Calculated properties

r2SCAN meta-GGA gives NiAs-type PtSn in P63/mmc a states at the Fermi level of 0.34 per eV per atom.

r2SCAN meta-GGA gives Mg4Pd3Au2 in C2/m a states at the Fermi level of 0.27 per eV per atom.

r2SCAN meta-GGA predicts that rhombohedral P2 Sc1 Ti1 in R3̄m has a states at the Fermi level of 0.54 per eV per atom.

r2SCAN meta-GGA predicts that cubic In1 La12 Ru6 in Im3̄ has a states at the Fermi level of 0.95 per eV per atom.

r2SCAN meta-GGA gives orthorhombic In1 Pd1 Sn1 in Fmmm a states at the Fermi level of 0.38 per eV per atom.

r2SCAN meta-GGA gives trigonal Al2 Hf2 Ni1 Pd3 in P3m1 a states at the Fermi level of 0.57 per eV per atom.

r²SCAN+rVV10 gives rhombohedral Ag6 Cl12 Ti1 in R3̄ a states at the Fermi level of 0.48 per eV per atom.

r2SCAN meta-GGA gives monoclinic Au1 Pd3 Sn1 in C2/c a states at the Fermi level of 0.38 per eV per atom.

r2SCAN meta-GGA gives hexagonal B8 Ru6 Ta7 in P6/m a states at the Fermi level of 0.43 per eV per atom.

r2SCAN meta-GGA gives Hf4GaC2Sb in P-6m2 a states at the Fermi level of 0.34 per eV per atom.

r2SCAN meta-GGA gives tetragonal Mn1 Mo1 Ta4 in P4/mmm a states at the Fermi level of 0.56 per eV per atom.

r2SCAN meta-GGA predicts that hexagonal Ag4 Al6 Sr1 in P6̄m2 has a states at the Fermi level of 0.27 per eV per atom.

r2SCAN meta-GGA gives cubic Eu1 Pt1 Si1 in P2₁3 a states at the Fermi level of 0.50 per eV per atom.

r2SCAN meta-GGA predicts that triclinic Al1 Cu2 Pd4 in P1 has a states at the Fermi level of 0.32 per eV per atom.

r2SCAN meta-GGA gives hexagonal Ca1 Mg15 in P6̄m2 a states at the Fermi level of 0.45 per eV per atom.

r²SCAN+rVV10 predicts that Zr4Te5Se in C2/m has a states at the Fermi level of 0.32 per eV per atom.

r2SCAN meta-GGA gives monoclinic Ga2 Ge1 Pt8 in C2/m a states at the Fermi level of 0.42 per eV per atom.

r2SCAN meta-GGA gives HfZr2Fe3 in P4/mmm a states at the Fermi level of 0.38 per eV per atom.

r2SCAN meta-GGA predicts that monoclinic Mg6 Zn5 in C2/m has a states at the Fermi level of 0.31 per eV per atom.

r2SCAN meta-GGA gives orthorhombic Al3 Cu1 Rh4 in Pmmm a states at the Fermi level of 0.43 per eV per atom.

r2SCAN meta-GGA gives tetragonal Ag1 In12 La3 in P4/mmm a states at the Fermi level of 0.34 per eV per atom.

r2SCAN meta-GGA predicts that ScP in P63/mmc has a states at the Fermi level of 0.11 per eV per atom.

r2SCAN meta-GGA predicts that hexagonal Rh1 Ru3 in P6̄m2 has a states at the Fermi level of 0.79 per eV per atom.

r2SCAN meta-GGA predicts that tetragonal Ag1 Al3 La2 Pd4 in P4̄m2 has a states at the Fermi level of 0.55 per eV per atom.